Computed values

Q: What does vdW-DF-C09 give for Ba₄Y₄SbAs₃ in Amm2 (remark: doubtful: it includes the strain energy of another functional's geometry)?
A: The energy of mixing ΔE_mix (reference states: BaYAs and BaYSb, both in space group I4/mmm) is 10.15 meV atom⁻¹.

Q: What does HSE06 give for half-Heusler TiPtGe in F-43m?
A: The theoretical maximum gap around the Fermi energy is 1.644 eV and the theoretical energy gap between occupied and unoccupied states is 1.644 eV.

Task: estimate the TM result for Fe₅Co in P2/m.
Answer: DOS near EF (about ±0.4 eV) 0.739 states/eV per atom, spin polarisation near the Fermi level 1.15 % and highest spin moment of any atom 2.629 μ_B

Task: estimate the v2-sregTM result for the (0001) surface of Fe4Co3 in R-3m (17.0 Å film) (remark: doubtful).
Answer: DOS near EF (about ±0.2 eV) 0.556 states/eV per atom and spin polarisation near the Fermi level -41.68 %